Computed values

## saddle point for the gas-phase WOF$_{4}$ + BH$_{3}$ → WH(O)F$_{3}$ + BH$_{2}$F ligand-exchange reaction, S = 0 pathway, step 2 of 2
ωB97X-D3(BJ) results
d(B–F) for the bond formed by the reaction: 1.35 Å
B-F Mayer bond order (bond formed by the reaction): 1.02

## intermediate in the aqueous cleavage of the B-F bond of [B(OH)3-F]⁻ by acid hydrolysis with H3O⁺, 3 further explicit waters, etchant at 1 mol/L, dissociative path; at this point: with the bond broken and nothing in its place
B3LYP-D4/C-PCM results
B–F(leaving group) distance: 4.781 Å

## precursor complex in the gas-phase ligand metathesis of IrF$_{6}$ with BCl$_{3}$ giving IrClF$_{5}$ and BCl$_{2}$F, quartet state
ωB97X-D3(BJ) results
d(B–F) for the bond formed by the reaction: 1.42 Å
B-F Mayer bond order (bond formed by the reaction): 0.85

## saddle point for the gas-phase BF$_{3}$ + BCl$_{3}$ → BClF$_{2}$ + BCl$_{2}$F ligand-exchange reaction, S = 0 pathway, step 1 of 2
ωB97X-D3(BJ) results
boron–fluorine distance for the bond that the reaction cleaves: 1.48 Å
MBO of the B–F bond that breaks in the reaction: 0.74
boron–chlorine distance for the bond that the reaction cleaves: 1.91 Å
MBO of the B–Cl bond that breaks in the reaction: 0.86
d(B–Cl) for the bond formed by the reaction: 2.09 Å
B-Cl Mayer bond order (bond formed by the reaction): 0.62